Crystal & Symmetry & Case & Method & Adsorption energy of CO by a learned potential, on a structure that it relaxed and DFT didn't [eV] \\
\hline
Ta2BeB & P21/m & (012) surface & learned potential, on a structure that it relaxed and DFT didn't & -2.44 \\
TiPdSi (001) & Pnma & - & learned potential, on a structure that it relaxed and DFT didn't & -1.40 \\
WNiP$_2$ (10$\bar{1}$4) & P6$_3$/mmc & - & learned potential, on a structure that it relaxed and DFT didn't & -1.26 \\
Zr$_4$CN$_3$ (01$\bar{1}$8) & R$\bar{3}$m & - & learned potential, on a structure that it relaxed and DFT didn't & -0.63 \\
Pd7Se4 & P21212 & (001) surface, slab: large & learned potential, on a structure that it relaxed and DFT didn't & -0.429 \\
TiOsGe & Ima2 & (110) surface & learned potential, on a structure that it relaxed and DFT didn't & -2.49 \\
LiCaNi2Ge2 & P-3m1 & (0001)-oriented surface & learned potential, on a structure that it relaxed and DFT didn't & -0.98 \\
YZr$_4$N$_6$ (001) & Cmcm & - & learned potential, on a structure that it relaxed and DFT didn't & -1.66 \\
Ti2SiN & P63/mmc & (10-10) surface & learned potential, on a structure that it relaxed and DFT didn't & -0.85 \\
Mg$_3$Hf$_2$In$_3$ (001) & P4/mmm & - & learned potential, on a structure that it relaxed and DFT didn't & -0.70 \\
HfPt$_2$Cu (001) & Pmmn & - & learned potential, on a structure that it relaxed and DFT didn't & -0.751 \\
ScRuSn & I4/mmm & (100) surface & learned potential, on a structure that it relaxed and DFT didn't & -2.59 \\